First-principles data

compound, space group, functional, remark, result
cubic LaFeGa3, No. 221, DFT (r2SCAN), -, states at the Fermi level 0.33 per eV per atom
monoclinic Tl3Tb2YS6, No. 12, hybrid DFT (HSE06), 4f levels left out, calculated band gap 2.10 eV
triclinic Fr2SiO2(OH)2, No. 2, DFT (r2SCAN), -, mean Bader basin volume (Fr) 38.3 Å³; mean Bader basin volume (H) 1.5 Å³; mean Bader basin volume (Si) 2.9 Å³; mean Bader basin volume (O) 17.9 Å³
Na4FePtO6, C2, r2SCAN+U, -, resistivity times mean free path along worst axis 59.5 ×10⁻¹⁶ Ω m²; spin polarisation of current 100 %
cubic MnAgAuAl, No. 216, DFT (r2SCAN), -, energy of formation -0.24 eV per atom
Y2Ga9Sn, P4/mmm, DFT (r2SCAN), -, energy of formation -0.25 eV per atom
hexagonal Zr2NbB6, No. 191, DFT (r2SCAN), -, energy of formation -0.96 eV per atom
trigonal PbBiSbO6, No. 163, DFT (r2SCAN), -, energy of formation -1.29 eV per atom